Computed values

In2GaP2As (Cm), Cd substituting for In (next to 1 As and 3 P), 1 in 12 by PET-OMat-S+D3(BJ) (machine-learned potential) → substitution energy E_sub 0.6 eV
Sr3SiO5 (P4/ncc, no. 130), Ge_O (4-fold site), site fraction 1/20 by MACE-MPA-0 (machine-learned potential) → substitution energy E_sub 8.2 eV
Mg2AgGeTe4 (I-42m, no. 121), Ga_Ge, site fraction 1/5 by PET-OMAD-S (machine-learned potential) → substitution energy E_sub -1.1 eV
HfPtSi (Pnma), Sb substituting for Si, 1 in 8 by DFT-r2SCAN → substitution energy E_sub 1.9 eV
Rh4NiIn5 (P4/mmm), Pb substituting for In (site 1 of 3), 1 in 20 by SOGGA11 (remark: doubtful: it includes the strain energy of another functional's geometry) → substitution energy E_sub 1.0 eV
Hf2PdAu3 (P4mm), Ti substituting for Hf (next to 9 Au and 1 Pd), 1 in 8 by DFT-HSE06 → substitution energy E_sub 0.6 eV
intermetallic Sc6Ru5Fe (C2/m, no. 12), Os_Ru (site 1 of 3), site fraction 1/10 by BEEF-vdW (remark: doubtful: it includes the strain energy of another functional's geometry) → substitution energy E_sub 0.3 eV
AuCu3-type ScGa3, Cd_Ga, site fraction 1/24 by DFT-PBEsol → substitution energy E_sub 0.4 eV
A15 Cr3Rh (Pm-3n), Fe substituting for Rh, 1 in 8 by DFT-PBEsol (remark: doubtful: the cells may be in different spin or electronic states, so their differences needn't come from the stated change) → substitution energy E_sub -0.2 eV
hafnium titanium aluminum carbide (HfTi4Al2C3) (R3m, no. 160), Nb_Hf, site fraction 1/4 by WC (remark: doubtful: it includes the strain energy of another functional's geometry) → substitution energy E_sub 0.0 eV
intermetallic BaMgAg (Pnma, no. 62), Li_Mg, site fraction 1/8 by DFT-r2SCAN → substitution energy E_sub 0.0 eV
intermetallic MoAl5 (P6_322, no. 182), Na_Al (site 1 of 3), site fraction 1/40 by vdW-DF3-opt2 (remark: doubtful: it includes the strain energy of another functional's geometry) → substitution energy E_sub 2.0 eV
intermetallic CaMg6Y (P4/mmm, no. 123), Zn_Mg (site 1 of 2), site fraction 1/24 by MS0 (remark: doubtful: it includes the strain energy of another functional's geometry) → substitution energy E_sub -0.1 eV
calcium titanate-type MgAl2O4, Na_Al, site fraction 1/12 by DFT-HSE06 (remark: doubtful: it includes the strain energy of another functional's geometry) → substitution energy E_sub 9.2 eV
Y3Sb2Se (P-3m1, no. 164), P_Se, site fraction 1/4 by DFT-r2SCAN → substitution energy E_sub 0.2 eV
CuMoO4-III, Co_Mo, site fraction 1/4 by vdW-DF2 (remark: not the ground state; doubtful: it includes the strain energy of another functional's geometry) → substitution energy E_sub 6.3 eV
Nb3Ir (Pm-3n), Ta substituting for Nb, 1 in 24 by optB88-vdW (remark: doubtful: it includes the strain energy of another functional's geometry) → substitution energy E_sub -0.1 eV
lanthanum copper iridium germanide (LaCuIrGe2) (I-4m2, no. 119), Pd_Ir, site fraction 1/5 by DFT-r2SCAN → substitution energy E_sub -0.5 eV
hafnium nickel phosphide (HfNiP) (Pnma, no. 62), substitutional vanadium impurity at the Hf site, site fraction 1/8 by DFT-HSE06 → substitution energy E_sub 1.2 eV
zinc nitride (ZnN6) (P1, no. 1), In_Zn, site fraction 1/4 by vdW-DF-cx (remark: doubtful: it includes the strain energy of another functional's geometry) → substitution energy E_sub 1.5 eV
Sr2TiOsO6 (Fm-3m), F substituting for O, 1 in 18 by BEEF-vdW (remark: doubtful: it includes the strain energy of another functional's geometry) → substitution energy E_sub -0.5 eV
strontium lanthanum zirconium oxide (SrLa2ZrO6) (R3, no. 146), Ta_Zr, site fraction 1/4 by r2SCAN+D3(BJ)-ATM → substitution energy E_sub 2.9 eV
ilmenite-type LiNbO3 (R-3), Ir substituting for Nb, 1 in 8 by r2SCAN+rVV10 → substitution energy E_sub 8.5 eV
tantalum tungsten nitride (TaW3N4) (Pmm2, no. 25), Sb_W (site 2 of 3), site fraction 1/12 by DFT-r2SCAN (remark: doubtful) → substitution energy E_sub 3.4 eV
Pb2As3O6Br (P2_1/m, no. 11), Cl_Br, site fraction 1/4 by DFT-PBEsol → substitution energy E_sub -0.1 eV
infinite-layer CaCuO2, Cl_O, site fraction 1/16 by DFT-PBEsol → substitution energy E_sub 2.0 eV
rhombohedral Al4C3, Ir_Al (4-fold site), site fraction 1/36 by AM05 (remark: doubtful: it includes the strain energy of another functional's geometry) → substitution energy E_sub 3.8 eV
Cd3SeTe2 (P-4m2), I substituting for Te (site 2 of 3), 1 in 8 by rVV10 (remark: doubtful: it includes the strain energy of another functional's geometry) → substitution energy E_sub 0.2 eV
AgHg2BS4 (Pmn2_1, no. 31), In_Hg, site fraction 1/8 by DFT (LDA) (remark: doubtful: it includes the strain energy of another functional's geometry) → substitution energy E_sub 0.4 eV
lanthanum yttrium sulfide (La5Y3S8) (R-3m, no. 166), Sr_La (site 1 of 3), site fraction 1/10 by r2SCAN+D3(BJ)-ATM → substitution energy E_sub 0.2 eV
In5GaP4Sb2 (Cm, no. 8), Pb_In (site 2 of 5), site fraction 1/15 by r2SCAN+SOC → substitution energy E_sub 1.5 eV
Ca2Mg3Y (P4/mmm), Zn substituting for Mg (14-fold site), 1 in 12 by PET-OMAD-S (machine-learned potential) → substitution energy E_sub -0.3 eV